| compound | case | functional | remark | ionization energy [eV] |
|---|---|---|---|---|
| InSbSeTe2 | sheet | HSE06@PBE | doubtful | 5.81 |
| MoO3 | two-dimensional (2D) nanosheet, biaxial in-plane strain ε = -1.5% | HSE06 | - | 9.45 |